First-principles data

cubic ZnIrFeTi in No. 216, collinear uudd ordering
functional: DFT-PBEsol
density of states within about 0.4 eV of the Fermi level: 1.111 states/eV per atom
largest spin moment on one atom: 0.508 μB
energy relative to the parallel start: 44.72 meV per Fe atom